First-principles data

| Compound | Case | Functional | Remark | Relative stacking energy (reference: AbBcBbA BcCaCcB) [meV per unit cell] | d_int (distance between the layers' facing atomic planes) [Å] | Electrostatic potential jump from the vacuum below to the vacuum above [mV] |
|---|---|---|---|---|---|---|
| bilayer of WSiGeN4 (N-Ge-N-W-N-Si-N from the bottom) on MoSi2N4 midway between AbBcBbA BcCaCcB and AbBcBbA CaAbAaC stacking | atomic planes listed from the bottom, A/B/C for anions, layers strained to share one in-plane unit cell | LDA | not checked against measurements | 13.52 | 3.034 | 549.0 |